Calculations on a Fe substitutional on Hf (Fe_Hf) in m-hafnia (total spin moment of 6 μB in the +2 charge state and 5 μB in the +1 charge state) with DD-r2SCAN + one-dimensional multiphonon theory with HSE06 coupling (remark: the same atoms are lower as another defect; the spin is unsure; the host also self-traps holes; from an extrapolated curve; such values missed their lab check badly, and real capture can be far faster) yield a direct non-radiative multiphonon capture cross-section for holes at room temperature, defect initially in charge state +1 of 6.7e-18 cm².
Calculations on the B-vacancy pair (B_Ga–V_Ga) in wurtzite gallium(III) nitride (total spin moment of 2 μB in the -1 charge state and 1 μB in the -2 charge state) with HISS + one-dimensional multiphonon theory with HSE06 coupling (remark: from an extrapolated curve; such values missed their lab check badly, and real capture can be far faster) yield a direct NMP electron capture cross section, 300 K, charge state -1 of 2.5e-22 cm².